Within r²SCAN+rVV10 shifted to the HSE06 gap, C7H10F6O3 (P21) is found to have an absorption threshold for vertical transitions at α = 1 μm⁻¹ of 8.40 eV, a calculated absorption threshold measured from the band-gap energy of 0.49 eV, an absorption threshold for vertical transitions at α = 10 μm⁻¹ of 9.86 eV, a linear absorption coefficient (direct transitions, 589 nm) of 0.00 per μm and an ideal solar conversion efficiency of a 0.5 micron thick PV cell without phonon-assisted absorption of 0.0 %.
Within r²SCAN+U shifted to the HSE06 gap, F6NiZn2 (C2/m) is found to have an absorption threshold for vertical transitions at α = 1 μm⁻¹ of 6.36 eV, a calculated absorption threshold measured from the band-gap energy of 0.43 eV, an absorption threshold for vertical transitions at α = 10 μm⁻¹ of 7.23 eV, a linear absorption coefficient (direct transitions, 589 nm) of 0.00 per μm and an ideal solar conversion efficiency of a 0.5 micron thick PV cell without phonon-assisted absorption of 0.0 %.
Within r²SCAN+rVV10 shifted to the HSE06 gap, DyRbS2 (R-3m) (remark: 4f levels left out) is found to have an absorption threshold for vertical transitions at α = 1 μm⁻¹ of 3.92 eV, a calculated absorption threshold measured from the band-gap energy of 0.73 eV, an absorption threshold for vertical transitions at α = 10 μm⁻¹ of 3.97 eV, a linear absorption coefficient (direct transitions, 589 nm) of 0.00 per μm and an ideal solar conversion efficiency of a 0.5 micron thick PV cell without phonon-assisted absorption of 0.1 %.
Br6Li2Np (P-31m) was studied in r²SCAN+rVV10 shifted to the HSE06 gap, where its absorption threshold for vertical transitions at α = 1 μm⁻¹ equals 3.15 eV, its calculated absorption threshold measured from the band-gap energy equals 0.15 eV, its absorption threshold for vertical transitions at α = 10 μm⁻¹ equals 4.05 eV, its linear absorption coefficient (direct transitions, 589 nm) equals 0.00 per μm and its ideal solar conversion efficiency of a 0.5 micron thick PV cell without phonon-assisted absorption equals 2.1 %.
CsK2NpO5 (Immm) was studied in r²SCAN shifted to the HSE06 gap + SOC, where its absorption threshold for vertical transitions at α = 1 μm⁻¹ equals 2.86 eV, its calculated absorption threshold measured from the band-gap energy equals 0.15 eV, its absorption threshold for vertical transitions at α = 10 μm⁻¹ equals 4.08 eV, its linear absorption coefficient (direct transitions, 589 nm) equals 0.00 per μm and its ideal solar conversion efficiency of a 0.5 micron thick PV cell without phonon-assisted absorption equals 5.5 %.
Within r²SCAN+rVV10 shifted to the HSE06 gap, C8H20Cl2N2O3Pt (P-1) is found to have an absorption threshold for vertical transitions at α = 1 μm⁻¹ of 4.23 eV, a calculated absorption threshold measured from the band-gap energy of 0.12 eV, an absorption threshold for vertical transitions at α = 10 μm⁻¹ of 4.68 eV, a linear absorption coefficient (direct transitions, 589 nm) of 0.00 per μm and an ideal solar conversion efficiency of a 0.5 micron thick PV cell without phonon-assisted absorption of 0.0 %.
As2BaO8Sn (P-3) was studied in r²SCAN shifted to the HSE06 gap, where its absorption threshold for vertical transitions at α = 1 μm⁻¹ equals 5.60 eV, its calculated absorption threshold measured from the band-gap energy equals 0.82 eV, its absorption threshold for vertical transitions at α = 10 μm⁻¹ equals 6.07 eV, its linear absorption coefficient (direct transitions, 589 nm) equals 0.00 per μm and its ideal solar conversion efficiency of a 0.5 micron thick PV cell without phonon-assisted absorption equals 0.0 %.
Within r²SCAN shifted to the HSE06 gap, F3FrRb2 (Immm) is found to have an absorption threshold for vertical transitions at α = 1 μm⁻¹ of 7.18 eV, a calculated absorption threshold measured from the band-gap energy of 0.49 eV, an absorption threshold for vertical transitions at α = 10 μm⁻¹ of 8.17 eV, a linear absorption coefficient (direct transitions, 589 nm) of 0.00 per μm and an ideal solar conversion efficiency of a 0.5 micron thick PV cell without phonon-assisted absorption of 0.0 %.
AgO11P3V2 (C2/c) was studied in r²SCAN+U shifted to the HSE06 gap, where its absorption threshold for vertical transitions at α = 1 μm⁻¹ equals 3.05 eV, its calculated absorption threshold measured from the band-gap energy equals 0.17 eV, its absorption threshold for vertical transitions at α = 10 μm⁻¹ equals 5.19 eV, its linear absorption coefficient (direct transitions, 589 nm) equals 0.00 per μm and its ideal solar conversion efficiency of a 0.5 micron thick PV cell without phonon-assisted absorption equals 3.9 %.
O25Ta9V (I-4) was studied in r²SCAN shifted to the HSE06 gap, where its absorption threshold for vertical transitions at α = 1 μm⁻¹ equals 4.51 eV, its calculated absorption threshold measured from the band-gap energy equals 0.44 eV, its absorption threshold for vertical transitions at α = 10 μm⁻¹ equals 4.80 eV, its linear absorption coefficient (direct transitions, 589 nm) equals 0.00 per μm and its ideal solar conversion efficiency of a 0.5 micron thick PV cell without phonon-assisted absorption equals 0.0 %.
BiGd3O7 (P-1) was studied in r²SCAN shifted to the HSE06 gap, where its absorption threshold for vertical transitions at α = 1 μm⁻¹ equals 3.12 eV, its calculated absorption threshold measured from the band-gap energy equals 0.25 eV, its absorption threshold for vertical transitions at α = 10 μm⁻¹ equals 3.59 eV, its linear absorption coefficient (direct transitions, 589 nm) equals 0.00 per μm and its ideal solar conversion efficiency of a 0.5 micron thick PV cell without phonon-assisted absorption equals 3.5 %.
B2Be2O6Pb (P-1) was studied in r²SCAN shifted to the HSE06 gap, where its absorption threshold for vertical transitions at α = 1 μm⁻¹ equals 5.25 eV, its calculated absorption threshold measured from the band-gap energy equals 0.36 eV, its absorption threshold for vertical transitions at α = 10 μm⁻¹ equals 5.36 eV, its linear absorption coefficient (direct transitions, 589 nm) equals 0.00 per μm and its ideal solar conversion efficiency of a 0.5 micron thick PV cell without phonon-assisted absorption equals 0.0 %.
Cs3NaMo2O8 (P-3m1) was studied in r²SCAN shifted to the HSE06 gap, where its absorption threshold for vertical transitions at α = 1 μm⁻¹ equals 6.12 eV, its calculated absorption threshold measured from the band-gap energy equals 0.03 eV, its absorption threshold for vertical transitions at α = 10 μm⁻¹ equals 6.18 eV, its linear absorption coefficient (direct transitions, 589 nm) equals 0.00 per μm and its ideal solar conversion efficiency of a 0.5 micron thick PV cell without phonon-assisted absorption equals 0.0 %.
Within r²SCAN shifted to the HSE06 gap, Mg2N3Pa (Immm) is found to have an absorption threshold for vertical transitions at α = 1 μm⁻¹ of 3.31 eV, a calculated absorption threshold measured from the band-gap energy of 0.21 eV, an absorption threshold for vertical transitions at α = 10 μm⁻¹ of 3.92 eV, a linear absorption coefficient (direct transitions, 589 nm) of 0.00 per μm and an ideal solar conversion efficiency of a 0.5 micron thick PV cell without phonon-assisted absorption of 2.2 %.
Within r²SCAN+rVV10 shifted to the HSE06 gap, C19H16FeOS (P1) is found to have an absorption threshold for vertical transitions at α = 1 μm⁻¹ of 3.93 eV, a calculated absorption threshold measured from the band-gap energy of 0.03 eV, an absorption threshold for vertical transitions at α = 10 μm⁻¹ of 4.56 eV, a linear absorption coefficient (direct transitions, 589 nm) of 0.00 per μm and an ideal solar conversion efficiency of a 0.5 micron thick PV cell without phonon-assisted absorption of 0.1 %.
C10H16N6O6 (P21/c) was studied in r²SCAN+rVV10 shifted to the HSE06 gap, where its absorption threshold for vertical transitions at α = 1 μm⁻¹ equals 5.41 eV, its calculated absorption threshold measured from the band-gap energy equals 0.07 eV, its absorption threshold for vertical transitions at α = 10 μm⁻¹ equals 6.55 eV, its linear absorption coefficient (direct transitions, 589 nm) equals 0.00 per μm and its ideal solar conversion efficiency of a 0.5 micron thick PV cell without phonon-assisted absorption equals 0.0 %.
F9SrTl3Zn2 (P-3m1) was studied in r²SCAN shifted to the HSE06 gap, where its absorption threshold for vertical transitions at α = 1 μm⁻¹ equals 5.26 eV, its calculated absorption threshold measured from the band-gap energy equals 0.08 eV, its absorption threshold for vertical transitions at α = 10 μm⁻¹ equals 5.58 eV, its linear absorption coefficient (direct transitions, 589 nm) equals 0.00 per μm and its ideal solar conversion efficiency of a 0.5 micron thick PV cell without phonon-assisted absorption equals 0.0 %.
Within r²SCAN shifted to the HSE06 gap, scandium carbodiimide (R-3c) is found to have an absorption threshold for vertical transitions at α = 1 μm⁻¹ of 4.71 eV, a calculated absorption threshold measured from the band-gap energy of 0.04 eV, an absorption threshold for vertical transitions at α = 10 μm⁻¹ of 4.71 eV, a linear absorption coefficient (direct transitions, 589 nm) of 0.00 per μm and an ideal solar conversion efficiency of a 0.5 micron thick PV cell without phonon-assisted absorption of 0.0 %.
CsLiO (Cmce) was studied in r²SCAN+rVV10 shifted to the HSE06 gap, where its absorption threshold for vertical transitions at α = 1 μm⁻¹ equals 4.00 eV, its calculated absorption threshold measured from the band-gap energy equals 0.20 eV, its absorption threshold for vertical transitions at α = 10 μm⁻¹ equals 4.73 eV, its linear absorption coefficient (direct transitions, 589 nm) equals 0.00 per μm and its ideal solar conversion efficiency of a 0.5 micron thick PV cell without phonon-assisted absorption equals 0.1 %.
barium zirconium borate (R-3c) was studied in r²SCAN shifted to the HSE06 gap, where its absorption threshold for vertical transitions at α = 1 μm⁻¹ equals 6.49 eV, its calculated absorption threshold measured from the band-gap energy equals 0.45 eV, its absorption threshold for vertical transitions at α = 10 μm⁻¹ equals 6.68 eV, its linear absorption coefficient (direct transitions, 589 nm) equals 0.00 per μm and its ideal solar conversion efficiency of a 0.5 micron thick PV cell without phonon-assisted absorption equals 0.0 %.
wadeite-type O9Rb2Si3Ti was studied in r²SCAN shifted to the HSE06 gap, where its absorption threshold for vertical transitions at α = 1 μm⁻¹ equals 5.18 eV, its calculated absorption threshold measured from the band-gap energy equals 0.08 eV, its absorption threshold for vertical transitions at α = 10 μm⁻¹ equals 5.38 eV, its linear absorption coefficient (direct transitions, 589 nm) equals 0.00 per μm and its ideal solar conversion efficiency of a 0.5 micron thick PV cell without phonon-assisted absorption equals 0.0 %.
Within r²SCAN+rVV10 shifted to the HSE06 gap, Br2CdH6N2 (C2/m) is found to have an absorption threshold for vertical transitions at α = 1 μm⁻¹ of 4.82 eV, a calculated absorption threshold measured from the band-gap energy of 0.22 eV, an absorption threshold for vertical transitions at α = 10 μm⁻¹ of 5.76 eV, a linear absorption coefficient (direct transitions, 589 nm) of 0.00 per μm and an ideal solar conversion efficiency of a 0.5 micron thick PV cell without phonon-assisted absorption of 0.0 %.
ClCr2FO2 (Pmm2) was studied in r²SCAN+U+rVV10 shifted to the HSE06 gap, where its absorption threshold for vertical transitions at α = 1 μm⁻¹ equals 3.72 eV, its calculated absorption threshold measured from the band-gap energy equals 0.05 eV, its absorption threshold for vertical transitions at α = 10 μm⁻¹ equals 4.58 eV, its linear absorption coefficient (direct transitions, 589 nm) equals 0.00 per μm and its ideal solar conversion efficiency of a 0.5 micron thick PV cell without phonon-assisted absorption equals 0.5 %.
Within r²SCAN shifted to the HSE06 gap, Al4O8Ti (C2/m) is found to have an absorption threshold for vertical transitions at α = 1 μm⁻¹ of 4.57 eV, a calculated absorption threshold measured from the band-gap energy of 0.39 eV, an absorption threshold for vertical transitions at α = 10 μm⁻¹ of 5.14 eV, a linear absorption coefficient (direct transitions, 589 nm) of 0.00 per μm and an ideal solar conversion efficiency of a 0.5 micron thick PV cell without phonon-assisted absorption of 0.0 %.
LiInSeS (I212121) was studied in r²SCAN shifted to the HSE06 gap, where its absorption threshold for vertical transitions at α = 1 μm⁻¹ equals 2.94 eV, its calculated absorption threshold measured from the band-gap energy equals 0.03 eV, its absorption threshold for vertical transitions at α = 10 μm⁻¹ equals 3.62 eV, its linear absorption coefficient (direct transitions, 589 nm) equals 0.00 per μm and its ideal solar conversion efficiency of a 0.5 micron thick PV cell without phonon-assisted absorption equals 5.3 %.
C19H13ClN2 (P-1) was studied in r²SCAN+rVV10 shifted to the HSE06 gap, where its absorption threshold for vertical transitions at α = 1 μm⁻¹ equals 3.37 eV, its calculated absorption threshold measured from the band-gap energy equals 0.00 eV, its absorption threshold for vertical transitions at α = 10 μm⁻¹ equals 3.51 eV, its linear absorption coefficient (direct transitions, 589 nm) equals 0.00 per μm and its ideal solar conversion efficiency of a 0.5 micron thick PV cell without phonon-assisted absorption equals 1.8 %.
Within r²SCAN shifted to the HSE06 gap, Ba4GdSbO8 (Cmmm) is found to have an absorption threshold for vertical transitions at α = 1 μm⁻¹ of 5.29 eV, a calculated absorption threshold measured from the band-gap energy of 0.82 eV, an absorption threshold for vertical transitions at α = 10 μm⁻¹ of 6.13 eV, a linear absorption coefficient (direct transitions, 589 nm) of 0.00 per μm and an ideal solar conversion efficiency of a 0.5 micron thick PV cell without phonon-assisted absorption of 0.0 %.
AgCl4KNa2 (Cmcm) was studied in r²SCAN+rVV10 shifted to the HSE06 gap, where its absorption threshold for vertical transitions at α = 1 μm⁻¹ equals 4.74 eV, its calculated absorption threshold measured from the band-gap energy equals 0.07 eV, its absorption threshold for vertical transitions at α = 10 μm⁻¹ equals 7.11 eV, its linear absorption coefficient (direct transitions, 589 nm) equals 0.00 per μm and its ideal solar conversion efficiency of a 0.5 micron thick PV cell without phonon-assisted absorption equals 0.0 %.
Within r²SCAN+rVV10 shifted to the HSE06 gap, CaCl6Th (R-3) is found to have an absorption threshold for vertical transitions at α = 1 μm⁻¹ of 6.53 eV, a calculated absorption threshold measured from the band-gap energy of 0.14 eV, an absorption threshold for vertical transitions at α = 10 μm⁻¹ of 6.67 eV, a linear absorption coefficient (direct transitions, 589 nm) of 0.00 per μm and an ideal solar conversion efficiency of a 0.5 micron thick PV cell without phonon-assisted absorption of 0.0 %.
C6H18Cl2CoN18O4 (P1) was studied in r²SCAN+rVV10 shifted to the HSE06 gap, where its absorption threshold for vertical transitions at α = 1 μm⁻¹ equals 5.65 eV, its calculated absorption threshold measured from the band-gap energy equals 1.51 eV, its absorption threshold for vertical transitions at α = 10 μm⁻¹ equals 6.52 eV, its linear absorption coefficient (direct transitions, 589 nm) equals 0.00 per μm and its ideal solar conversion efficiency of a 0.5 micron thick PV cell without phonon-assisted absorption equals 0.0 %.
La2MgMnO6 (C2/m) was studied in r²SCAN+U shifted to the HSE06 gap, where its absorption threshold for vertical transitions at α = 1 μm⁻¹ equals 4.38 eV, its calculated absorption threshold measured from the band-gap energy equals 0.30 eV, its absorption threshold for vertical transitions at α = 10 μm⁻¹ equals 4.55 eV, its linear absorption coefficient (direct transitions, 589 nm) equals 0.00 per μm and its ideal solar conversion efficiency of a 0.5 micron thick PV cell without phonon-assisted absorption equals 0.0 %.
F6MoNaSn (P-31c) was studied in r²SCAN+U shifted to the HSE06 gap, where its absorption threshold for vertical transitions at α = 1 μm⁻¹ equals 3.98 eV, its calculated absorption threshold measured from the band-gap energy equals 0.23 eV, its absorption threshold for vertical transitions at α = 10 μm⁻¹ equals 4.48 eV, its linear absorption coefficient (direct transitions, 589 nm) equals 0.00 per μm and its ideal solar conversion efficiency of a 0.5 micron thick PV cell without phonon-assisted absorption equals 0.1 %.